{"compound": "GaMoO3", "space_group": "R32", "method": "r2SCAN+U", "energy of formation [eV per atom]": -2.03}
{"compound": "CrF6Ni", "space_group": "R-3", "method": "r2SCAN+U", "computed band gap [eV]": 1.06}